Simulation summary

Q: What does HSE06 give for Al₄As₂O₉ in Pbam?
A: The calculated band gap Eg is 5.22 eV.

Task: estimate the r2SCAN+rVV10 result for Mg2Ga2Se2S3 in P-3m1.
Answer: density ρ 3.83 g/cc and cohesive energy 3.89 eV/atom

Task: estimate the PBE result for LiMgPd₂Sb₂ in P-4m2.
Answer: total magnetic moment per atom 0.00 Bohr magnetons per atom

Q: What does r2SCAN give for Sr2BiTaO6 in C2/m?
A: The formation enthalpy is -2.75 eV/atom.

Q: What does r2SCAN give for TiAuAl in P-6m2?
A: The volume per atom is 16.6 Å³/atom.

Q: What does PBEsol give for MgPb2H in P4/nmm?
A: The ρ(300 K) for 8 nm × 8 nm wire is 29.6 micro-ohm cm.

Task: estimate the r2SCAN+rVV10 result for Cs₂K₅O₂I₃ in I4/mmm.
Answer: lowest optical phonon frequency 20 cm-1, wavenumber of the highest vibrational mode at the Brillouin zone center with TO–LO splitting 323 cm-1 and vibrational frequency of potassium moving in phase with its own copies 118 cm-1

Task: estimate the r2SCAN+D4 result for Si₂OBr₆ in R-3.
Answer: total magnetic moment per atom 0.00 Bohr magnetons per atom

Task: estimate the PBEsol with the coupling to phonons result for Mg2Ir3Si in P63/mmc.
Answer: Sommerfeld coefficient 21.04 mJ/(mol K²)

Task: estimate the PBE result for La2BI2 in P-3m1.
Answer: density ρ 4.87 g/cc, energy relative to the most stable decomposition products 312 meV/atom, cohesive energy 4.23 eV/atom and electronic DOS g(EF) 0.80 per eV per atom

Task: estimate the r2SCAN+rVV10 result for Cs₂Au₂BrCl₅ in I4mm.
Answer: calculated Kane energy at the minimum direct band gap 2.98 eV

Task: estimate the r2SCAN+rVV10 result for NbBr₃ in P6₃/mcm.
Answer: Vzz(Br) -20.64 10²¹ V/m², bromine quadrupole asymmetry parameter 0.58, ν_NQR(⁷⁹Br) 81.2 MHz and ⁷⁹Br NQCC 154.1 MHz

Q: What does r2SCAN give for Ga₃AsS₃ in Amm2?
A: The formation enthalpy is -0.69 eV/atom.

Q: What does r2SCAN give for BaTeO₃ in Pnma?
A: The density ρ is 5.37 g/cc, the energy relative to the most stable decomposition products is 58 meV/atom and the cohesive energy is 4.61 eV/atom.

Q: What does r2SCAN give for NaAlGeO4 in I-4?
A: The density ρ is 3.18 g/cc, the energy relative to the most stable decomposition products is 22 meV/atom and the cohesive energy is 5.26 eV/atom.

Task: estimate the r2SCAN+rVV10 result for NaRaF3 in I4/mcm.
Answer: density ρ 6.50 g/cc and cohesive energy 4.73 eV/atom